First-principles data

Calculations on amorphous Hf64Al36 oxynitride with 21% N with r2SCAN+rVV10 (remark: a learned potential made the glass) yield a Cahill-Pohl minimum thermal conductivity at 300 K of 1.0 W/(m K), a Cahill-Pohl minimum thermal conductivity at high temperature of 1.2 W/(m K), a longitudinal speed of sound of 5.32 km/s and a transverse speed of sound of 2.76 km/s.

Calculations on amorphous InAlOx (In:Al = 62:38) with r2SCAN+rVV10 (remark: a learned potential made the glass) yield a Cahill-Pohl minimum thermal conductivity at 300 K of 1.0 W/(m K), a Cahill-Pohl minimum thermal conductivity at high temperature of 1.1 W/(m K), a longitudinal speed of sound of 5.39 km/s and a transverse speed of sound of 2.80 km/s.

With r2SCAN+rVV10, we obtain for amorphous silicon magnesium oxynitride (Si0.78Mg0.22O0.282N0.999) (remark: a learned potential made the glass) a Cahill-Pohl minimum thermal conductivity at 300 K of 1.5 W/(m K), a Cahill-Pohl minimum thermal conductivity at high temperature of 2.2 W/(m K), a longitudinal speed of sound of 9.12 km/s and a transverse speed of sound of 5.29 km/s.

Calculations on amorphous zirconium lutetium oxynitride (Zr0.67Lu0.33O0.734N0.734) with r2SCAN+rVV10 (remark: a learned potential made the glass) yield a Cahill-Pohl minimum thermal conductivity at 300 K of 0.90 W/(m K), a Cahill-Pohl minimum thermal conductivity at high temperature of 1.0 W/(m K), a longitudinal speed of sound of 5.16 km/s and a transverse speed of sound of 2.68 km/s.

With r2SCAN+rVV10, we obtain for amorphous TaAlOx (Ta:Al = 85:15) (remark: a learned potential made the glass) a Cahill-Pohl minimum thermal conductivity at 300 K of 0.76 W/(m K), a Cahill-Pohl minimum thermal conductivity at high temperature of 0.82 W/(m K), a longitudinal speed of sound of 4.04 km/s and a transverse speed of sound of 2.20 km/s.

Calculations on an amorphous solid of 71.0% In2O3, 29.0% ZnO by moles with r2SCAN+rVV10 (remark: a learned potential made the glass) yield a Cahill-Pohl minimum thermal conductivity at 300 K of 0.88 W/(m K), a Cahill-Pohl minimum thermal conductivity at high temperature of 0.98 W/(m K), a longitudinal speed of sound of 4.96 km/s and a transverse speed of sound of 2.42 km/s.

With r2SCAN+rVV10, we obtain for amorphous SiZrAlOx (Si:Zr:Al = 76:15:9) (remark: a learned potential made the glass; the cells have voids) a Cahill-Pohl minimum thermal conductivity at 300 K of 0.98 W/(m K), a Cahill-Pohl minimum thermal conductivity at high temperature of 1.1 W/(m K), a longitudinal speed of sound of 5.40 km/s and a transverse speed of sound of 3.25 km/s.

Calculations on amorphous Hf0.6Al0.19Zr0.16Ti0.05Ox with r2SCAN+rVV10 (remark: a learned potential made the glass) yield a Cahill-Pohl minimum thermal conductivity at 300 K of 0.96 W/(m K), a Cahill-Pohl minimum thermal conductivity at high temperature of 1.1 W/(m K), a longitudinal speed of sound of 5.05 km/s and a transverse speed of sound of 2.57 km/s.